adsorbate-free Co(0001), surface Co atom (bonded to 9 Co, and to P of the adsorbate; level with the adsorbate-free surface's top heavy atom; one of 3 alike) beside reacted PCl3 (split into P (on Co) and 3 × Cl (on Co)), areal coverage of 1.19 per square nanometer by PBEsol ΔSCF on r2SCAN+rVV10 geometries (remark: its lab check passed, but had no case like this; other products may be lower; about the mean of a spin-split line) -> core-level Co 2p3/2 binding-energy shift (relative to the substrate's own line) -0.08 eV